Calculated properties

* InGaZnO₄ with an amorphous structure, O atom (bonded to 1 In, 1 Ga and 1 Zn at 1.83 to 2.04 Å), no defects, quench #3: HSE06 on r²SCAN geometries (remark: such values missed their lab check; a learned potential made the glass) oxygen-17 quadrupolar coupling C_Q 4.67 MHz